Calculated properties

Calculations on the band of the rock of GeH3 bonded to Ge (2 modes per cell) at the reacting site after the step Ge2H6(g) → Ge2H5* + H* (at the two atoms of one dimer (bare Si and bare Si)) on Si (001) (2×1 phase, H-capped elsewhere) (2.4 nm² cell) with r²SCAN+rVV10 (remark: the product may have lower forms) yield a contribution of the assigned motion to the band of 67 %.
Calculations on a Ga vacancy near the interface of Si3N4 on the polar faces of Al0.25Ga0.75N (3.9 Å into the Al0.25Ga0.75N from interface 2, the N face, (000-1), of Al0.25Ga0.75N against Si3N4, at a site bonded to 4 N) with DFT-HSE06 (remark: one site in one model; this method missed its lab check) yield a Fermi-contact term A_iso for N-14, atom of highest spin density, q = 0 of 11.6 MHz.
With HISS + one-dimensional multiphonon theory with HSE06 coupling, we obtain for Ir on Ga's site in zinc-blende GaAs in F-43m (net spin 2 μB at charge 0 and 3 μB at charge -1) (remark: the spin is unsure; from an extrapolated curve; other routes probably dominate; such values missed their lab check badly, and real capture can be far faster) a σp(T = 300 K) for direct multiphonon capture of a hole at a defect of charge -1 of 7.2e-24 cm².
Calculations on a Ga atom (with a share of the trapped electrons; neighbours O at 1.87, 1.90 and 1.91 Å; nearest metal Ga at 2.54 Å; 1.59 Å from the defect) at an O vacancy with one H 2.2 Å away (charge -1; as H on metal; the missing O was bonded to 2 Ga and 1 Zn; the metals nearest to the vacant site are Ga at 1.6 Å, Ga at 1.6 Å, Zn at 2.1 Å, Ga at 3.2 Å and Zn at 3.4 Å) in amorphous InGaZnO4 cooled from the melt at 3 K/ps with LAK on r²SCAN geometries (remark: such values missed their lab check; a learned potential made the glass; metals trap two of the electrons, and in HSE06 such forms are almost never as stable as charge +1) yield a ⁷¹Ga quadrupole coupling constant (C_Q) of -14.9 MHz and a quadrupolar asymmetry parameter ηQ of 0.79.
Calculations on Os diffusion by exchange with a vacancy in niobium in Im-3m (on Nb's site, paired with a vacancy of Nb) with DFT-r2SCAN yield a Bader charge on Os at the saddle point of -1.57 e, a μ(Os) at the transition state of 0 Bohr magnetons, a V_rel (saddle point) of -12.0 Å3 and a shortest Os-Nb interatomic distance at the saddle point of 2.73 Å.
Calculations on Ti on Mg's site next to interstitial H in MgO in Fm-3m (charge -1, spin 1, about C3v symmetry, nucleus: O with 6 Mg at 2.09 to 2.12 Å, 3.61 Å from the atom with the most spin, mean of 3 alike) with DFT-HSE06 yield an isotropic ¹⁷O HFCC of -0.26 MHz, an electron–nuclear dipolar coupling constant T for ¹⁷O (A∥ = A_iso + 2T) of -0.31 MHz, an e²qQ/h for ¹⁷O of 0.12 MHz, a Voronoi atomic spin population ρ of 0.003 electrons and a net p-electron spin within the atom's projector augmented-wave sphere of 0.001 electrons.
With rev-vdW-DF2, we obtain for solid Zr(C6H6NO)2(OiPr)2 (C6H6NO has SMILES Cc1cccc([O-])n1) (molecular crystal, space group P21/c, 8 formula units per primitive cell, hypothetical packing copied from the Ti analogue) a ρ of 1.387 g/cm^3 and a lattice parameter along the unique axis of 13.399 Å.
Calculations on a nearest-neighbor V_O–W_Hf pair in baddeleyite-type hafnium oxide (charge -2, spin 1, on the O site with 3 Hf at a mean 2.08 Å, about C1 symmetry, nucleus: W with 4 O at 2.06 to 2.18 Å and 2 Hf at 2.75 to 2.77 Å, part of the defect and with the most spin) with DD-PBE0 on HSE06 geometries (remark: the ground state is unsure) yield a Voronoi atomic spin population ρ of 1.285 electrons.